DFT results

amorphous InGaZnO4 (cooled at 3 K/ps), O atom (bonded to 2 Ga and 1 Zn; 3.04 Å from the defect) at interstitial H (charge +1; as a hydroxyl; nearest metals Ga at 2.3 Å, Ga at 2.4 Å, In at 2.6 Å, Ga at 3.0 Å and Ga at 3.0 Å)
functional: HSE06 on r2SCAN geometries
remark: such values missed their lab check; a learned potential made the glass
¹⁷O quadrupole coupling constant (C_Q): 5.51 MHz